DFT results

α-GaN, nitrogen on the gallium site, charge +1, spin 1/2, about C3v symmetry, nucleus: Ga with 4 N at 1.95 to 1.97 Å, 5.57 Å from the atom with the most spin; r2SCAN on HSE06 geometries; nuclear quadrupole coupling constant (NQCC) of gallium-69: 6.12 MHz; net spin within the atom's Voronoi cell: 0.000 electrons